First-principles data

1. gaseous RuO2, name: ruthenium dioxide: binary-encounter-Bethe (BEB) theory on G0W0 levels//ωB97X-D3(BJ) (remark: not checked against measurements) electron-impact TICS at 12 eV 0.331 Å², electron-impact TICS at 15 eV 1.29 Å², electron-impact TICS at 20 eV 3.16 Å², electron-impact TICS at 30 eV 5.63 Å², electron-impact TICS at 50 eV 7.84 Å², electron-impact TICS at 70 eV 8.54 Å²
2. gaseous Al(vinyl)Cl2, name: dichloro(vinyl)aluminium: binary-encounter-Bethe (BEB) theory on G0W0 levels//ωB97X-D3(BJ) (remark: not checked against measurements) electron-impact TICS at 12 eV 0.194 Å², electron-impact TICS at 15 eV 2.01 Å², electron-impact TICS at 20 eV 5.59 Å², electron-impact TICS at 30 eV 10.4 Å², electron-impact TICS at 50 eV 14.0 Å², electron-impact TICS at 70 eV 14.5 Å²
3. gaseous Si(OEt)4, name: tetraethoxysilane (TEOS): binary-encounter-Bethe (BEB) theory on G0W0 levels//ωB97X-D3(BJ) (remark: not checked against measurements) electron-impact TICS at 12 eV 0.536 Å², electron-impact TICS at 15 eV 3.22 Å², electron-impact TICS at 20 eV 10.2 Å², electron-impact TICS at 30 eV 21.0 Å², electron-impact TICS at 50 eV 30.5 Å², electron-impact TICS at 70 eV 32.9 Å²
4. gaseous nBuOH, name: 1-butanol: binary-encounter-Bethe (BEB) theory on G0W0 levels//ωB97X-D3(BJ) (remark: not checked against measurements) electron-impact TICS at 12 eV 0.119 Å², electron-impact TICS at 15 eV 1.35 Å², electron-impact TICS at 20 eV 4.30 Å², electron-impact TICS at 30 eV 8.86 Å², electron-impact TICS at 50 eV 12.7 Å², electron-impact TICS at 70 eV 13.7 Å²
5. gaseous SbH2Cl, name: chlorodihydridoantimony: binary-encounter-Bethe (BEB) theory on G0W0 levels//ωB97X-D3(BJ) (remark: not checked against measurements) electron-impact TICS at 12 eV 0.448 Å², electron-impact TICS at 15 eV 1.98 Å², electron-impact TICS at 20 eV 4.38 Å², electron-impact TICS at 30 eV 7.31 Å², electron-impact TICS at 50 eV 9.09 Å², electron-impact TICS at 70 eV 9.09 Å²
6. gaseous InFI2, name: fluorodiiodoindium: binary-encounter-Bethe (BEB) theory on G0W0 levels//ωB97X-D3(BJ) (remark: not checked against measurements) electron-impact TICS at 12 eV 1.11 Å², electron-impact TICS at 15 eV 3.62 Å², electron-impact TICS at 20 eV 7.19 Å², electron-impact TICS at 30 eV 11.5 Å², electron-impact TICS at 50 eV 14.6 Å², electron-impact TICS at 70 eV 15.0 Å²
7. gaseous MoOF2, name: difluorooxomolybdenum: binary-encounter-Bethe (BEB) theory on Hartree-Fock orbitals with an ωB97M-V threshold (remark: not checked against measurements) electron-impact TICS at 12 eV 0.0724 Å²
8. gaseous HONO, name: nitrous acid: binary-encounter-Bethe (BEB) theory on G0W0 levels//ωB97X-D3(BJ) (remark: not checked against measurements) electron-impact TICS at 12 eV 0.0203 Å², electron-impact TICS at 15 eV 0.254 Å², electron-impact TICS at 20 eV 0.967 Å², electron-impact TICS at 30 eV 2.47 Å², electron-impact TICS at 50 eV 4.08 Å², electron-impact TICS at 70 eV 4.70 Å²
9. gaseous AsH2Cl, name: chloroarsine: binary-encounter-Bethe (BEB) theory on G0W0 levels//ωB97X-D3(BJ) (remark: not checked against measurements) electron-impact TICS at 12 eV 0.313 Å², electron-impact TICS at 15 eV 1.53 Å², electron-impact TICS at 20 eV 3.70 Å², electron-impact TICS at 30 eV 6.44 Å², electron-impact TICS at 50 eV 8.26 Å², electron-impact TICS at 70 eV 8.37 Å²
10. gaseous PdF(hfac), name: fluoro(hexafluoroacetylacetonato)palladium: binary-encounter-Bethe (BEB) theory on G0W0 levels//ωB97X-D3(BJ) (remark: not checked against measurements) electron-impact TICS at 12 eV 0.259 Å², electron-impact TICS at 15 eV 1.41 Å², electron-impact TICS at 20 eV 4.85 Å², electron-impact TICS at 30 eV 12.0 Å², electron-impact TICS at 50 eV 19.8 Å², electron-impact TICS at 70 eV 23.0 Å²
11. gaseous ICN, name: cyanogen iodide: binary-encounter-Bethe (BEB) theory on G0W0 levels//ωB97X-D3(BJ) (remark: not checked against measurements) electron-impact TICS at 12 eV 0.227 Å², electron-impact TICS at 15 eV 1.20 Å², electron-impact TICS at 20 eV 3.12 Å², electron-impact TICS at 30 eV 5.64 Å², electron-impact TICS at 50 eV 7.57 Å², electron-impact TICS at 70 eV 7.88 Å²
12. gaseous MoO2(OH)2, name: dihydroxodioxomolybdenum: binary-encounter-Bethe (BEB) theory on G0W0 levels//ωB97X-D3(BJ) (remark: not checked against measurements) electron-impact TICS at 12 eV 0.0210 Å², electron-impact TICS at 15 eV 0.825 Å², electron-impact TICS at 20 eV 3.09 Å², electron-impact TICS at 30 eV 6.50 Å², electron-impact TICS at 50 eV 9.81 Å², electron-impact TICS at 70 eV 11.0 Å²